cubic NaI(100)/tetragonal BaHI(001) junction
functional: r2SCAN+rVV10
work of interfacial separation: 0.361 J/m^2
shortest interatomic distance across the interface: 3.05 angstrom
interface dipole: -0.754 eV

cubic LiF(100)/cubic Li2AgSb(100) junction
functional: r2SCAN+rVV10
work of interfacial separation: 0.446 J/m^2
shortest interatomic distance across the interface: 1.82 angstrom
interface dipole: -0.751 eV

Fm-3m SrF2(110) on Cmc21 Sr2Nb2O7(010), fit 2
functional: r2SCAN+rVV10
work of interfacial separation: 0.638 J/m^2
shortest interatomic distance across the interface: 2.45 angstrom
interface dipole: -0.958 eV

cubic MgSe(100)/cubic GaN(100) junction, coincidence cell 2
functional: r2SCAN+rVV10
work of interfacial separation: 2.09 J/m^2
shortest interatomic distance across the interface: 2.03 angstrom
interface dipole: 0.824 eV

rhombohedral NaRhO2(0001)/trigonal HfSe2(0001) junction
functional: r2SCAN+rVV10
work of interfacial separation: 0.753 J/m^2
shortest interatomic distance across the interface: 2.96 angstrom
interface dipole: -3.55 eV

cubic LiCl(100)/orthorhombic CdP2(100) junction
functional: r2SCAN+rVV10
work of interfacial separation: 0.284 J/m^2
shortest interatomic distance across the interface: 2.62 angstrom
interface dipole: -0.589 eV

Rh(001)–BeAl2O4(100) interface
functional: r2SCAN+rVV10
remark: this method failed a lab check: a work of adhesion's change between two substrates
work of separation (WoS): 2.06 J/m^2
adhesion work (no more than twice the surface energy of the metal): 2.06 J/m^2
wetting angle θ: 109 °

hexagonal Ti2GaC(0001)/hexagonal V2GaC(0001) junction
functional: r2SCAN+rVV10
work of interfacial separation: 5.47 J/m^2
shortest interatomic distance across the interface: 2.77 angstrom
work function difference (Ti2GaC minus V2GaC): 0.379 eV

Ni(001)–YAlO3(001) interface
functional: r2SCAN+rVV10
remark: this method failed a lab check: a work of adhesion's change between two substrates
work of separation (WoS): 1.77 J/m^2
adhesion work (no more than twice the surface energy of the metal): 1.77 J/m^2
wetting angle θ: 113 °

tetragonal BaTiO3(100)/orthorhombic KNbO3(100) junction
functional: r2SCAN+rVV10
work of interfacial separation: 1.14 J/m^2
shortest interatomic distance across the interface: 2.00 angstrom
interface dipole: 2.62 eV

hexagonal Ru(0001)/tetragonal TaO2(100) junction
functional: r2SCAN+rVV10
work of interfacial separation: 2.21 J/m^2
shortest interatomic distance across the interface: 2.07 angstrom
work function difference (Ru minus TaO2): 0.752 eV

cubic CdF2(110)/cubic MgSe2(110) junction
functional: r2SCAN+rVV10
work of interfacial separation: 1.21 J/m^2
shortest interatomic distance across the interface: 2.01 angstrom
interface dipole: -2.03 eV

hexagonal Nb2GaC(0001)/hexagonal GaN(10-10) junction
functional: r2SCAN+rVV10
remark: this method failed a lab check: work of separation
work of interfacial separation: 3.74 J/m^2

cubic Ca(111)/cubic MgAu(111) junction
functional: r2SCAN+rVV10
work of interfacial separation: 2.14 J/m^2
shortest interatomic distance across the interface: 2.79 angstrom
work function difference (Ca minus MgAu): -1.30 eV

rhombohedral RbNdO2(10-14)/orthorhombic BaTiO3(010) junction
functional: r2SCAN+rVV10
work of interfacial separation: 0.621 J/m^2
shortest interatomic distance across the interface: 2.42 angstrom
interface dipole: -1.25 eV

cubic TiN(100)/cubic LaSn3(100) junction
functional: r2SCAN+rVV10
work of interfacial separation: 1.20 J/m^2
shortest interatomic distance across the interface: 2.42 angstrom
work function difference (TiN minus LaSn3): -0.465 eV

cubic NaI(100)/cubic ScNiBi(100) junction
functional: r2SCAN+rVV10
work of interfacial separation: 0.855 J/m^2
shortest interatomic distance across the interface: 2.74 angstrom
interface dipole: -1.50 eV

cubic CdSe(110)/orthorhombic SiB3(100) junction, coincidence cell 2
functional: r2SCAN+rVV10
work of interfacial separation: 1.91 J/m^2
shortest interatomic distance across the interface: 2.10 angstrom
interface dipole: -0.160 eV

cubic KTaO3(110)/tetragonal PbTiO3(100) junction, coincidence cell 2
functional: r2SCAN+rVV10
work of interfacial separation: 1.22 J/m^2
shortest interatomic distance across the interface: 2.02 angstrom
interface dipole: -1.61 eV

Fm-3m Li3Sb(110) on F-43m BN(110)
functional: r2SCAN+rVV10
work of interfacial separation: 0.752 J/m^2
shortest interatomic distance across the interface: 2.03 angstrom
interface dipole: -0.779 eV

tetragonal WB(001)/cubic ZrN(100) junction
functional: r2SCAN+rVV10
work of interfacial separation: 3.77 J/m^2
shortest interatomic distance across the interface: 2.23 angstrom
work function difference (WB minus ZrN): 2.46 eV

cubic HoRh(110)/cubic KI(100) junction
functional: r2SCAN+rVV10
remark: this method failed a lab check: work of separation
work of interfacial separation: 0.667 J/m^2

P63/mmc LiNbO2(0001) on P-3m1 SnS2(0001)
functional: r2SCAN+rVV10
work of interfacial separation: 0.841 J/m^2
shortest interatomic distance across the interface: 2.41 angstrom
interface dipole: -3.69 eV

I-42d CuAlSe2(110) on F-43m SiC(110)
functional: r2SCAN+rVV10
work of interfacial separation: 1.55 J/m^2
shortest interatomic distance across the interface: 1.93 angstrom
interface dipole: -0.402 eV

hexagonal MoSe2(0001)/rhombohedral Sb2Te3(0001) junction
functional: r2SCAN+rVV10
work of interfacial separation: 0.281 J/m^2
shortest interatomic distance across the interface: 3.62 angstrom
interface dipole: 0.0362 eV

cubic CaS(100)/orthorhombic SrZrO3(001) junction, coincidence cell 3
functional: r2SCAN+rVV10
work of interfacial separation: 0.837 J/m^2
shortest interatomic distance across the interface: 2.29 angstrom
interface dipole: 0.278 eV

Pnma SnS(100) on R3m BaTiO3(11-20)
functional: r2SCAN+rVV10
work of interfacial separation: 0.506 J/m^2
shortest interatomic distance across the interface: 2.32 angstrom
interface dipole: 0.623 eV

hexagonal GaN(11-20)/tetragonal Cu2ZnSnS4(100) junction
functional: r2SCAN+rVV10
work of interfacial separation: 1.03 J/m^2
shortest interatomic distance across the interface: 1.69 angstrom
interface dipole: -0.450 eV

cubic NaBr(100)/orthorhombic Ag2GeS3(110) junction
functional: r2SCAN+rVV10
work of interfacial separation: 0.216 J/m^2
shortest interatomic distance across the interface: 2.59 angstrom
interface dipole: -0.852 eV

cubic ScAl3(111)/trigonal MgBr2(0001) junction
functional: r2SCAN+rVV10
remark: this method failed a lab check: work of separation
work of interfacial separation: 0.225 J/m^2

hexagonal TaB2(10-12)/cubic BP(110) junction
functional: r2SCAN+rVV10
remark: this method failed a lab check: work of separation
work of interfacial separation: 2.51 J/m^2

Pnma BaH2(100) on F-43m AlAs(110)
functional: r2SCAN+rVV10
work of interfacial separation: 1.23 J/m^2
shortest interatomic distance across the interface: 1.66 angstrom
interface dipole: -1.61 eV